* Sr5Nb2V2O15 (P3m1, trigonal): r2SCAN meta-GGA (remark: doubtful: the cell and its end members may not have kept one structure) energy of mixing ΔE_mix (reference states: Sr5Nb4O15 and Sr5V4O15, both in space group P-3m1) 7.702 meV/atom